First-principles data

DFT-HSE06 gives rhombohedral Sc2SeTe2 [R-3m, no. 166] (+2.4% biaxial strain in the (0001) plane) a theoretical band gap of 1.00 eV.
DFT-PBEsol gives V12W2SiGe [Fm-3] a theoretical band gap of 0.00 eV.
DFT-HSE06 gives trigonal Ti3NbSe3Te5 [P3m1, no. 156] a theoretical band gap of 0.00 eV.
SOGGA predicts that Mg2As2O7 [C2/m] (on the lattice of Mg2Ta2O7) has a theoretical band gap of 2.43 eV.
BLYP predicts that tetragonal MoPt4Ni3 [I4/mmm, no. 139] (at 6 GPa) has a theoretical band gap of 0.00 eV.
DFT-PBEsol gives orthorhombic CrSb2 (chromium diantimonide) [Pnn2, no. 34] (+2% uniaxial strain along [100], other dimensions held) a theoretical band gap of 0.00 eV. Measurements on unstrained CrSb2 (Pnnm) find a band gap of 0.14 eV (200 to 260 K, thermal gap, resistivity versus temperature).
HSE06+D3(BJ) predicts that C7H4Br2S [P21/m] has a theoretical band gap of 2.16 eV.
optB88-vdW gives tetragonal Sc2InGa2N5 [I4mm, no. 107] a theoretical band gap of 0.39 eV.
HSEsol predicts that orthorhombic SrIr2B2 [Fddd, no. 70] (+4.5% biaxial strain in the (001) plane) has a theoretical band gap of 0.00 eV.
r2SCAN+D3(BJ)-ATM predicts that alpha2-trititanium aluminide (+1% biaxial strain in the (11-20) plane) has a theoretical band gap of 0.00 eV. In the lab, unstrained Ti3Al (P63/mmc) shows a band gap of 0 eV (metallic, no gap).
DFT-PBEsol predicts that trigonal Ga2AlNAs2 [P3m1, no. 156] has a theoretical band gap of 0.00 eV.
DFT-HSE06 predicts that Rh3NiAl6 [Amm2] (at 12 GPa) has a theoretical band gap of 0.00 eV.
DFT-HSE06 gives CaMnWO6 [P312] a theoretical band gap of 3.79 eV.
TM predicts that Y4IrSe3 [Cmmm] has a theoretical band gap of 0.00 eV.
r2SCAN+D3(BJ) predicts that monoclinic Hf4Ni4BiSb3 [P2_1/m, no. 11] has a theoretical band gap of 0.00 eV.
TM gives Ac2OH4 [R-3m] a theoretical band gap of 2.38 eV.